{"formula": "amorphous InGaZnO₄ quenched at 270 K/ps", "case": "O atom (neighbours Zn at 2.00 Å (which has 4 O), Ga at 2.00 Å (5 O), In at 2.12 Å (6 O), Zn at 2.22 Å (4 O)), defect-free, quenched sample 4, rearranged to a lower form, 1 eV broadening, energy scale calibrated to ZnO's measured peak", "xc": "r2SCAN with a full core hole", "remark": "not checked against measurements; a learned potential made the glass", "O K-edge absorption intensity at the top of peak 1 of 2 (as a cross section) [Mb]": 1.03, "peak absorption cross section at the oxygen K edge (2nd peak out of 2) [Mb]": 0.90}
{"formula": "isolated Mg adatom on Mo(110)", "xc": "r2SCAN+rVV10", "remark": "this method missed its lab check on barriers", "adatom migration barrier for hopping in the most favorable direction [eV]": 0.196}
{"formula": "the gas-phase reaction Ru(MeCp)(dmpd) + NH3 → Ru(dmpd)(NH2) + MeCpH", "case": "dmpd: 2,4-dimethylpentadienyl", "xc": "transition-state theory on CCSD(T)//PBE0-D3(BJ)", "remark": "not checked against measurements; the saddle lies below the separated products; the barrier from the reactants' complex may be much higher", "log10 of the reaction frequency per molecule (s⁻¹) in 100 Pa of co-reactant at 200 °C": -20.3, "log10 of the reaction frequency per molecule (s⁻¹) in 100 Pa of co-reactant at 300 °C": -16.5, "log10 of the reaction frequency per molecule (s⁻¹) in 100 Pa of co-reactant at 400 °C": -13.7}
{"formula": "amorphous HfO2 with 6.7 OH per nm²", "case": "reaction Hf(NMe2)4 → HfC8H24N4(H)* (in which the surface's O-H bond parts, with what it took from the surface in brackets; Hf(NMe2)4 = tetrakis(dimethylamido)hafnium) at a full inhibitor layer of hexanethiol (bound by HexSH + OH* → C6H13S* + H2O; 4.2 per nm²), less one molecule per cell,, 1.19 nm² cell", "xc": "r2SCAN+rVV10", "remark": "not checked against measurements; from a constrained structure, not a true saddle; one patch of a glass that a learned potential made; the reference layer relaxed to a lower form; the top may be a constrained point on the way into the layer", "E_TS relative to the separated reactants [eV]": -0.39, "change in transition-state energy due to the inhibitor (inhibited − uninhibited, most favorable site on each) [eV]": 2.06}